Computed values

DFT (PBEsol) gives the In<sub>Te</sub><sup>×</sup> defect in palladium indium bismuth telluride (Pd<sub>7</sub>InBi<sub>2</sub>Te<sub>2</sub>) in I4/mmm, #139 (24 atoms/cell) a density of states N(E) averaged over approximately E<sub>F</sub> ± 0.4 eV of 0.391 states/eV per atom. r2SCAN meta-GGA predicts that the Y<sub>i</sub><sup>×</sup> defect in magnesium yttrium nitride (MgY<sub>3</sub>N) in Pm-3m, #221 (40 atoms/cell) has a density of states N(E) averaged over approximately E<sub>F</sub> ± 0.4 eV of 0.662 states/eV per atom. mBEEF gives Ge substituting for C (site 3 of 3) in Sn3Si4C3 in P1 (1 in 9) a density of states N(E) averaged over approximately E<sub>F</sub> ± 0.4 eV of 0.143 states/eV per atom. r2SCAN+D3(BJ) gives Zr<sub>8</sub>Ga<sub>4</sub>CN<sub>3</sub> in P-3m1, #164 a density of states N(E) averaged over approximately E<sub>F</sub> ± 0.4 eV of 0.327 states/eV per atom. DFT (PBEsol) predicts that the O<sub>i</sub><sup>×</sup> defect in Ta-W-Mo compound Ta<sub>14</sub>WMo in P4/mmm, #123 (32 atoms/cell) has a density of states N(E) averaged over approximately E<sub>F</sub> ± 0.4 eV of 1.046 states/eV per atom. r2SCAN meta-GGA gives Ru substituting for Ni (site 1 of 2) in La4Ni3O8 in I4/mmm (1 in 6) a density of states N(E) averaged over approximately E<sub>F</sub> ± 0.4 eV of 0.185 states/eV per atom, a spin polarization P close to the Fermi level of -54.25 %, a net spin magnetization integrated over the cell of 6.443 Bohr magnetons and a largest local spin magnetic moment μ<sub>spin</sub> of 1.153 Bohr magnetons. DFT (PBEsol) predicts that the v<sub>Hf</sub><sup>×</sup> defect in hafnium nitride in P6<sub>3</sub>/mmc, #194 (36 atoms/cell) has a density of states N(E) averaged over approximately E<sub>F</sub> ± 0.4 eV of 0.243 states/eV per atom. AM05 predicts that B2 ruthenium aluminide in Pm-3m, #221 has a density of states N(E) averaged over approximately E<sub>F</sub> ± 0.4 eV of 0.766 states/eV per atom. DFT (PBEsol) predicts that the Ta<sub>Mo</sub><sup>×</sup> defect (next to 8 Mo) in Ta-Mo compound TaMo<sub>3</sub> in P4/mmm, #123 (32 atoms/cell) has a density of states N(E) averaged over approximately E<sub>F</sub> ± 0.4 eV of 0.529 states/eV per atom. HSEsol predicts that the W-Cu compound WCu<sub>4</sub> in Pm, #6 has a density of states N(E) averaged over approximately E<sub>F</sub> ± 0.4 eV of 0.431 states/eV per atom. r2SCAN meta-GGA gives the Bi<sub>Pt</sub> defect in 1T-platinum diselenide (1 in every 9 substituted) a density of states N(E) averaged over approximately E<sub>F</sub> ± 0.4 eV of 0.174 states/eV per atom. HSE06 hybrid DFT predicts that the Ge<sub>In</sub> defect in scandium indium hafnium nitride (ScIn<sub>2</sub>Hf<sub>4</sub>N<sub>7</sub>) in C2/m, #12 (1 in every 4 substituted) has a density of states N(E) averaged over approximately E<sub>F</sub> ± 0.4 eV of 0.130 states/eV per atom.